DFT results

Task: estimate the r2SCAN+D3(BJ) result for HfTiS₄ (P3̄m1) ((0001) in-plane biaxial strain of +2%, no out-of-plane cell relaxation).
Answer: strain energy Es 8.602 meV atom⁻¹ and ⟨σ∥⟩ (tension positive) 3.411 GPa

Q: What does CHGNet 0.3.0 (machine-learned potential) give for Y₂Sc₂AlIn₃N₈ (P2) (under uniaxial strain of -0.75% in the [001] direction)?
A: The strain energy Es is 0.330 meV atom⁻¹ and the longitudinal stress in uniaxial tension (+) or compression (−) is -1.121 GPa.

Task: estimate the DFT (PBE) result for a 2D sheet of Ta₂NiSe₅ (isotropic in-plane strain of +4.5%).
Answer: strain energy Es 29.10 meV atom⁻¹ and mean in-plane stress (σxx + σyy)/2 (negative in compression) 2.840 N/m

Task: estimate the DFT (PBE) result for a 2D sheet of SnS₂ (+2% uniaxial strain along the shortest lattice vector).
Answer: strain energy Es 3.047 meV atom⁻¹ and uniaxial stress (tension positive) 1.199 N/m

Q: What does rigid-ion Morse (force field) give for BaSrZr₂O₆ (Amm2) (uniaxial ε_[010] = +1.5%, ε⊥ = 0) (remark: doubtful)?
A: The strain energy Es is 3.084 meV atom⁻¹ and the longitudinal stress in uniaxial tension (+) or compression (−) is 4.441 GPa.

Task: estimate the PET-OMat-S (machine-learned potential) result for HfZrNi2Al2 (Amm2) (+2% biaxial strain in the (001) plane).
Answer: strain energy Es 8.423 meV atom⁻¹ and ⟨σ∥⟩ (tension positive) 4.120 GPa

Q: What does PET-OMat-S (machine-learned potential) give for Gd3CSb (Pm-3m) (+2.25% shear strain between [110] and [001])?
A: The strain energy Es is 1.497 meV atom⁻¹ and the τ_shear is 0.890 GPa.

Q: What does PET-OMat-S (machine-learned potential) give for Hf₂Zr₅CN₆ (Cm) ((001) in-plane biaxial strain of +2.4%, no out-of-plane cell relaxation)?
A: The strain energy Es is 23.01 meV atom⁻¹ and the ⟨σ∥⟩ (tension positive) is 12.09 GPa.

Q: What does DFT (PBE) give for Na₂TaNbO₆ (R3) (under uniaxial strain of +1.5% in the [0001] direction)?
A: The strain energy Es is 1.409 meV atom⁻¹ and the longitudinal stress in uniaxial tension (+) or compression (−) is 2.437 GPa.

Task: estimate the PBE+D4 result for Sb₂SeTe₂ (R3m) (biaxial ε∥ = +0.8%, (0001) plane).
Answer: strain energy Es 0.919 meV atom⁻¹ and ⟨σ∥⟩ (tension positive) 0.605 GPa

Q: What does DFT (PBE) give for Ta2O5 (Cmmm) (+2% uniaxial strain along [010], other dimensions held)?
A: The strain energy Es is 5.827 meV atom⁻¹ and the longitudinal stress in uniaxial tension (+) or compression (−) is 6.808 GPa.

Task: estimate the PET-OMAD-S (machine-learned potential) result for SiP₂O₇ (P6₃/m) (biaxial ε∥ = -1%, (0001) plane).
Answer: strain energy Es 1.050 meV atom⁻¹ and ⟨σ∥⟩ (tension positive) -1.452 GPa